First-principles data

1,2,4-triazole adsorbed on α-cristobalite SiO2(101) with 4.9 single silanols per nm², coverage 0.61 per nm², intact | r²SCAN+rVV10 | deformation energy of the surface: 0.28 eV | adsorbate strain energy (distortion/interaction analysis): 0.03 eV | adsorbate-slab interaction energy, excluding deformation energies: -1.47 eV | nonlocal dispersion component of E_ads: -0.23 eV
WF6 adsorbate on hydroxylated monoclinic HfO2(-111) with surface densities of 2.3 nm⁻² terminal OH, 2.3 nm⁻² bridging OH and 2.3 nm⁻² H2O, coverage 0.76 per nm², intact | r²SCAN+rVV10 (remark: a bond of the surface opens) | deformation energy of the surface: 2.13 eV | adsorbate strain energy (distortion/interaction analysis): 4.52 eV | adsorbate-slab interaction energy, excluding deformation energies: -9.42 eV | nonlocal dispersion component of E_ads: -0.60 eV
ZnMe2 adsorbed on bare Ge(100), with buckled dimers (p(2×2)), coverage 0.78 per nm², intact | r²SCAN+rVV10 (remark: at best metastable, as a reacted form is lower in r2SCAN+rVV10) | deformation energy of the surface: 0.02 eV | adsorbate strain energy (distortion/interaction analysis): 0.04 eV | adsorbate-slab interaction energy, excluding deformation energies: -0.74 eV | nonlocal dispersion component of E_ads: -0.31 eV
MeOH adsorbed on Si(110), with one H on each top Si atom, coverage 0.80 per nm², intact | r²SCAN+rVV10 | deformation energy of the surface: 0.01 eV | adsorbate strain energy (distortion/interaction analysis): 0.00 eV | adsorbate-slab interaction energy, excluding deformation energies: -0.24 eV | nonlocal dispersion component of E_ads: -0.11 eV | ΔZPE_ads: 0.02 eV | highest harmonic wavenumber of the adsorbate: 3792 cm^-1
Ti(OiPr)4 adsorbed on β-Si3N4(0001) with 6.0 OH and 6.0 NH per nm², coverage 0.67 per nm², intact | r²SCAN+rVV10 (remark: the surface is metastable, as it has a lower form) | deformation energy of the surface: 0.44 eV | adsorbate strain energy (distortion/interaction analysis): 0.13 eV | adsorbate-slab interaction energy, excluding deformation energies: -1.93 eV | nonlocal dispersion component of E_ads: -0.77 eV